{"compound": "Li2InAlSe3S", "space_group": "Cm", "method": "HSE", "average distance between Se and its 4 nearest neighbours [Å]": 2.515, "average distance between S and its 4 nearest neighbours [Å]": 2.405}
{"compound": "MgCd4Se4S", "space_group": "P1", "method": "HSE", "average distance between Se and its 4 nearest neighbours [Å]": 2.642}
{"compound": "CdHgZn2Te2Se2", "space_group": "P2", "method": "HSE", "average distance between Se and its 4 nearest neighbours [Å]": 2.605, "average distance between Te and its 4 nearest neighbours [Å]": 2.724}
{"compound": "MgCdZn2Se2S2", "space_group": "C2", "method": "HSE", "average distance between Se and its 4 nearest neighbours [Å]": 2.538, "average distance between S and its 4 nearest neighbours [Å]": 2.433}
{"compound": "AgHg2InSe2S2", "space_group": "Fmm2", "method": "r²SCAN", "average distance between Se and its 4 nearest neighbours [Å]": 2.650}
{"compound": "Cd3HgSeS2Te", "space_group": "Cm", "method": "HSE", "average distance between Se and its 4 nearest neighbours [Å]": 2.671, "average distance between S and its 4 nearest neighbours [Å]": 2.586}
{"compound": "HgMg3Te2Se2", "space_group": "Amm2", "method": "r²SCAN", "average distance between Se and its 4 nearest neighbours [Å]": 2.635}
{"compound": "Cu3AsSe2S2", "space_group": "Cmm2", "method": "r²SCAN", "average distance between Se and its 4 nearest neighbours [Å]": 2.407}